- monoclinic Ca2Ga2TeO8 (C2/m, no. 12): r2SCAN formation energy from the elements -2.22 eV/atom